Simulation summary

crystal	space group	method	remark	energy relative to the composition-weighted average of CdZn5O6 and CdMg5O6 in their Cm forms [meV atom⁻¹]
CdMgZn4O6	Cm	DFT (LDA)	doubtful: it includes the strain energy of another functional's geometry	-0.559